When HfF4 adsorbed on amorphous Al2O3 with 7.2 OH per nm² (coverage 0.90 per nm², intact) is calculated with ωB97M-V//r2SCAN+rVV10 (remark: not checked against measurements; one small patch, and a learned potential made the glass; the surface is metastable, as it has a lower form; a bond of the surface opens), the electronic adsorption energy ΔE_ads, exothermic negative is -2.98 eV.
When the inversion domain boundary of the type IDB* on (10-10) in InN in P63mc (under 3% compressive strain along the plane's normal, counting the work against that constant stress) is calculated with r2SCAN meta-GGA (remark: not checked against measurements), the fault energy per unit area is 247 mJ/m².